Simulation summary

At the hybrid DFT (HSE06) level, an O vacancy near the interface of HfO2/SiO2 on Si(110) (3.5 Å into the amorphous HfO2 from interface 2, the first interface of SiO2 with HfO2, at a site bonded to 3 Hf) (remark: one site in one model; one charge is only metastable; the glass itself may hold the carrier; the defect moves or rebonds away from this site; a lower structure may be missing; this method missed its lab check) shows a +2/+1 CTL with respect to the VBM of Si of 1.43 eV, a (+2/+1) charge transition level below the CBM of Si of -0.30 eV, a thermodynamic transition level ε(+2/+1) relative to the valence band maximum of amorphous SiO2 of 5.14 eV, a (+2/+1) charge transition level below the CBM of amorphous SiO2 of 2.33 eV, a thermodynamic transition level ε(+2/+1) relative to the valence band maximum of amorphous HfO2 of 4.18 eV and a (+2/+1) charge transition level below the CBM of amorphous HfO2 of 1.38 eV.
According to DFT (r2SCAN), interstitial H near the Si(001)/Si3N4 interface (8.5 Å into the Si from interface 1, bonded to 2 Si at charge +1, bonded to 1 Si at charge -1) (remark: one site in one model; a metastable level in HSE06; the same calculation in HSE06 missed its lab check) has a +1/0 CTL with respect to the VBM of Si of 0.64 eV and a 0/-1 CTL with respect to the VBM of Si of 0.59 eV.
At the hybrid DFT (HSE06) level, a regular Si-Si bond with added 2 H near the interface of nitrided SiO2 on Si(001) (1.2 Å into the Si from interface 1) (remark: one site in one model; one charge is only metastable; this method missed its lab check) shows a +2/0 CTL with respect to the VBM of Si of -0.32 eV and a +1/0 CTL with respect to the VBM of Si of -1.24 eV.
At the HISS level, an O vacancy with added 2 H near the interface of Si4O5N2 on Si(001) (0.3 Å into the amorphous Si4O5N2 from interface 1) (remark: one site in one model; a metastable level in HSE06; the passivant doesn't stay bonded at the defect; the same calculation in HSE06 missed its lab check) shows a +2/+1 CTL with respect to the VBM of Si of 0.28 eV.
According to TASK, an O vacancy near the interface of HfO2 on Si(001) (6.5 Å into the amorphous HfO2 from interface 1, the upper (001) face of Si against HfO2, at a site bonded to 3 Hf) (remark: one site in one model; one charge is only metastable; the same calculation in HSE06 missed its lab check) has a +1/0 CTL with respect to the VBM of Si of 1.26 eV.
At the HISS level, H interstitial near the interfaces of Hf0.5Zr0.5O2 on SiO2 on Si(001) (2.8 Å into the amorphous SiO2 from interface 3, the second interface of SiO2 with Hf0.5Zr0.5O2, bonded to 1 O at charge +1, bonded to 1 Si at charge -1) (remark: one site in one model; includes a wider rearrangement of the stack; the same calculation in HSE06 missed its lab check) shows a +1/-1 CTL with respect to the VBM of Si of 0.94 eV.